Computed values

crystal  system  method  remark  isotropic ²⁷Al hyperfine coupling a [MHz]  axial ²⁷Al hyperfine coupling b (A∥ = a + 2b) [MHz]
α-aluminum(III) oxide  complex formed by zinc on the aluminum site and carbon on the oxygen site (ZnAl–CO), charge 0, spin 1/2, about C1 symmetry, nucleus: Al with 5 O at 1.87 to 1.98 Å and 1 C at 1.94 Å, 1.94 Å from the atom with the most spin  PBEsol on HSE06 geometries  this charge is never the stable one; the isotropic part lacks core polarization  -32.7  -0.40
aluminium nitride  complex formed by lithium on the aluminum site and lithium on the aluminum site (LiAl–LiAl), charge -1, spin 1/2, about C1 symmetry, nucleus: Al with 4 N at 1.85 to 1.95 Å, 1.95 Å from the atom with the most spin  DD-PBE0 on HSE06 geometries  the ground state is unsure; the isotropic part lacks core polarization  -8.82  1.95